Y4SiAsS2 (P2/m), point defect Sn_Si, site fraction 1/4 | TM | near-Fermi-level density of states (DOS, window half-width ≈ 0.4 eV) 0.245 states/eV per atom
Rh5FeTi2B2 (P4/mbm), point defect Fe_Ti×, supercell size: 40 atoms | DFT-r2SCAN | near-Fermi-level density of states (DOS, window half-width ≈ 0.4 eV) 0.609 states/eV per atom | spin polarization near E_F -13.68 % | total magnetization of the cell 24.67 μ_B | maximum atom-resolved spin moment 3.413 μ_B
Rh4Sn3Sb (Pm), neutral Sn interstitial, 32-atom cell | r2SCAN+SOC (remark: doubtful: a label or description may not fit the structure that was computed) | near-Fermi-level density of states (DOS, window half-width ≈ 0.4 eV) 0.392 states/eV per atom
MoNbSSe3 (Pmm2), point defect Te_S, site fraction 1/4 | r2SCAN+SOC | near-Fermi-level density of states (DOS, window half-width ≈ 0.4 eV) 0.473 states/eV per atom
AlMn5Ta4 (P4/mmm) | SOGGA | near-Fermi-level density of states (DOS, window half-width ≈ 0.4 eV) 0.668 states/eV per atom | spin polarization near E_F -39.00 % | maximum atom-resolved spin moment 1.000 μ_B
Ru6TiSi5 (C2/m), point defect V_Ru× (next to 6 Ru, 7 Si and 1 Ti), supercell size: 36 atoms | HSEsol | near-Fermi-level density of states (DOS, window half-width ≈ 0.4 eV) 0.162 states/eV per atom
ZnIrCa4 (C2/c) | DFT-HSE06 | near-Fermi-level density of states (DOS, window half-width ≈ 0.4 eV) 0.459 states/eV per atom
Cu14InGa (P4/mmm), neutral Cu vacancy (site 3 of 5), 32-atom cell | DFT-PBEsol | near-Fermi-level density of states (DOS, window half-width ≈ 0.4 eV) 0.305 states/eV per atom
CrMnO2F2 (Cmmm) | BEEF-vdW | near-Fermi-level density of states (DOS, window half-width ≈ 0.4 eV) 0.247 states/eV per atom | spin polarization near E_F 98.30 % | maximum atom-resolved spin moment 3.798 μ_B
Pd6CoFe (P4/mmm) | mBEEF | near-Fermi-level density of states (DOS, window half-width ≈ 0.4 eV) 0.872 states/eV per atom | spin polarization near E_F -53.35 % | maximum atom-resolved spin moment 3.512 μ_B
ordered Sc5Sb1.5As1.5 (P-62m) | DFT-HSE06 | near-Fermi-level density of states (DOS, window half-width ≈ 0.4 eV) 0.593 states/eV per atom
Pd4YMg3 (P4/mmm), point defect Lu_Y, site fraction 1/4 | DFT-HSE06 | near-Fermi-level density of states (DOS, window half-width ≈ 0.4 eV) 0.305 states/eV per atom
Nb7BaO9 (P4/mmm), point defect Se_O (site 1 of 4), site fraction 1/18 | r2SCAN+rVV10 | near-Fermi-level density of states (DOS, window half-width ≈ 0.4 eV) 0.230 states/eV per atom
Nb3TaTi3C7 (R3m), point defect N_C (site 5 of 7), x_N = 14.3% | DFT-r2SCAN | near-Fermi-level density of states (DOS, window half-width ≈ 0.4 eV) 0.314 states/eV per atom
Ni3Ca2P4 (P-4m2), point defect V_Ni× (site 2 of 3), supercell size: 36 atoms | DFT-r2SCAN | near-Fermi-level density of states (DOS, window half-width ≈ 0.4 eV) 0.477 states/eV per atom
Ga4Ir2RuSr (R-3m), point defect Ca_Sr, site fraction 1/4 | r2SCAN+SOC | near-Fermi-level density of states (DOS, window half-width ≈ 0.4 eV) 0.355 states/eV per atom
Ti3ZnAl (C2/c), In substituting for Al, 1 in 6 | DFT-PBEsol | near-Fermi-level density of states (DOS, window half-width ≈ 0.4 eV) 0.940 states/eV per atom
PtSnZr2Se8 (P3m1) | rVV10 | near-Fermi-level density of states (DOS, window half-width ≈ 0.4 eV) 0.189 states/eV per atom
In3Y5 (C2/c) | r2SCAN+D3(BJ)-ATM (remark: doubtful: the average over energy may be far from the value at the Fermi level itself, and can even change the other way) | near-Fermi-level density of states (DOS, window half-width ≈ 0.4 eV) 0.785 states/eV per atom
Al4Ga4Fe4Sc (I4/mmm), point defect Fe_Al×, supercell size: 26 atoms | HISS | near-Fermi-level density of states (DOS, window half-width ≈ 0.4 eV) 0.257 states/eV per atom | spin polarization near E_F -19.52 % | total magnetization of the cell 22.31 μ_B | maximum atom-resolved spin moment 3.045 μ_B
PtTiSi (P63mc), point defect Zn_Pt, site fraction 1/12 | DFT-r2SCAN | near-Fermi-level density of states (DOS, window half-width ≈ 0.4 eV) 0.404 states/eV per atom
Ga2Ta5C3 (R-3m) | OFR2 | near-Fermi-level density of states (DOS, window half-width ≈ 0.4 eV) 0.277 states/eV per atom
MgCoB (P4/nmm), neutral Mg vacancy, 24-atom cell | DFT-PBEsol | near-Fermi-level density of states (DOS, window half-width ≈ 0.4 eV) 0.390 states/eV per atom
dichromium boride (I4/mcm) | PBEsol+U | near-Fermi-level density of states (DOS, window half-width ≈ 0.4 eV) 0.742 states/eV per atom
Ni2ZrSi2 (P4/nmm), point defect W_Zr, site fraction 1/8 | DFT-r2SCAN | near-Fermi-level density of states (DOS, window half-width ≈ 0.4 eV) 0.452 states/eV per atom
ordered SnS1.75Te0.25 (Pm) | HISS | near-Fermi-level density of states (DOS, window half-width ≈ 0.4 eV) 0.030 states/eV per atom
Rh2Al2Si (P-3m1) | DFT-PBEsol | near-Fermi-level density of states (DOS, window half-width ≈ 0.4 eV) 0.389 states/eV per atom
RuNiGaAl (Pmmm) | MS0 | near-Fermi-level density of states (DOS, window half-width ≈ 0.4 eV) 0.279 states/eV per atom
ordered Ba2.5Sr2.5Mg (C2/m) | DFT-r2SCAN | near-Fermi-level density of states (DOS, window half-width ≈ 0.4 eV) 1.335 states/eV per atom
Zn5Ag2Ir (C2/m), point defect V_Ir×, supercell size: 32 atoms | DFT-r2SCAN | near-Fermi-level density of states (DOS, window half-width ≈ 0.4 eV) 0.278 states/eV per atom
YB6 (Pm-3m), Au substituting for Y, 1 in 4 | DFT-HSE06 | near-Fermi-level density of states (DOS, window half-width ≈ 0.4 eV) 0.098 states/eV per atom
W3Ge (Pm-3n), point defect V_Ge×, supercell size: 32 atoms | DFT-HSE06 | near-Fermi-level density of states (DOS, window half-width ≈ 0.4 eV) 0.361 states/eV per atom